| compound | symmetry | case | method | remark | CBM effective mass [m0] |
|---|---|---|---|---|---|
| SnGeO4 | Cm, #8 | - | PBEsol+U | - | 0.19 |
| GeHF3 | P6_3, #173 | pressurized to 8 GPa | TASK | doubtful | 2.80 |
| CHF3 | P6_3, #173 | pressurized to 8 GPa | DFT (LDA) | doubtful | 4.71 |
| Hg2Mg6S7Se | P3m1, #156 | same cell size and shape as Hg2Cd6S7Se | DFT-PBEsol | - | 0.17 |
| AgInGeSe4 | I-4, #82 | - | DFT-HSE06 | - | 0.17 |
| Ag3PSe4 | Pmn21 | +0.8% biaxial strain in the (100) plane | DFT-PBEsol | - | 0.13 |
| Ag2SiSe2S | Cmc2_1, #36 | - | r2SCAN+rVV10 | - | 0.18 |
| Ge3Cl4Br2 | P-3m1, #164 | same cell size and shape as Sn3Cl4Br2 | DFT (LDA) | - | 0.63 |
| Mo2W2S7Te | P3m1, #156 | - | r2SCAN+D3(BJ) | - | 0.42 |
| C12H30I4N2 | C2/m, #12 | pressurized to 1.5 GPa | DFT-r2SCAN | - | 2.04 |
| C8H8BrNO2 | P2_1, #4 | - | r2SCAN+D3(BJ) | - | 4.14 |
| GeO2 | C2/m, #12 | - | DFT-PBEsol | - | 0.54 |